crystal; space group; case; method; remark; average outward breathing displacement of the defect's nearest neighbours [Å]; maximum atomic displacement in the host lattice [Å]
TiMoC; No. 160; neutral carbon monovacancy (site 2 of 2), 24-atom host supercell; r²SCAN; -; 0.031; 0.108
FrLiHgS2; No. 119; neutral lithium monovacancy, 25-atom host supercell; r²SCAN; -; 0.195; 0.212
YRuIrSi2; No. 119; neutral yttrium monovacancy, 25-atom host supercell; r²SCAN; -; 0.001; 0.036
Hf2Ni3CuAl2; No. 156; neutral aluminum monovacancy (next to 6 Ni), 32-atom host supercell; r²SCAN; -; -0.003; 0.046
MgCuIn4; I4/mcm; neutral In vacancy, 24-atom cell; r²SCAN; -; -0.041; 0.443
FeMnAl2; No. 123; neutral iron monovacancy, 32-atom host supercell; r²SCAN; doubtful; -0.023; 0.112
BaAg2GaGe; No. 129; neutral silver monovacancy (4-fold site), 30-atom host supercell; r²SCAN; -; 0.050; 0.253
Sr2MgGa3Sn4; No. 21; neutral tin monovacancy (site 3 of 3), 30-atom host supercell; r²SCAN; -; -0.741; 2.287
Ca6AuAg; No. 139; neutral calcium monovacancy (13-fold site), 32-atom host supercell; r²SCAN; -; -0.011; 0.610
Pb7SSe2Te4; No. 1; neutral sulfur-on-lead antisite (site 1 of 7), 28-atom host supercell; PBEsol; -; -0.047; 0.347
CaPb4S5; No. 87; neutral lead monovacancy, 30-atom host supercell; r²SCAN; -; 0.107; 0.169
TaW5Mo2; No. 55; neutral tungsten monovacancy (site 1 of 3), 32-atom host supercell; r²SCAN; -; -0.020; 0.028
Ca2MgZn4Al3; No. 115; neutral calcium-on-aluminum antisite (5-fold site), 30-atom host supercell; r²SCAN; -; 0.401; 0.520
NaHCN2; Pbcm; neutral N-on-C antisite, 40-atom cell; HSE06; -; -0.080; 0.251
Sc5Fe2Cu; No. 69; neutral scandium monovacancy (5-fold site), 32-atom host supercell; r²SCAN; -; 0.261; 0.829
Sc2InGaN4; No. 47; neutral scandium monovacancy, 32-atom host supercell; r²SCAN; -; 0.104; 0.132
NbRh2Zn; No. 139; neutral rhodium-on-niobium antisite, 32-atom host supercell; r²SCAN; -; -0.028; 0.100
InGa5Se5S; No. 8; neutral selenium monovacancy (site 1 of 5), 36-atom host supercell; r²SCAN+D3(BJ); -; -0.249; 0.295
Ni4Cu3Al; No. 25; neutral copper monovacancy (site 3 of 3), 32-atom host supercell; r²SCAN; -; -0.022; 0.040
In3Ga5P8; No. 8; neutral phosphorus-on-gallium antisite (site 2 of 5), 48-atom host supercell; r²SCAN; -; 0.043; 0.162
Hf4IrZn3; No. 47; neutral hafnium monovacancy (next to 8 Zn), 32-atom host supercell; r²SCAN; -; -0.337; 0.394
HfTa3C4; No. 139; neutral hafnium monovacancy, 32-atom host supercell; r²SCAN; -; 0.015; 0.112
SiGe; No. 186; neutral silicon monovacancy (site 1 of 3), 36-atom host supercell; r²SCAN; -; -0.572; 2.249
SnSi4C; No. 44; neutral silicon-on-carbon antisite, 30-atom host supercell; r²SCAN; -; 0.325; 0.378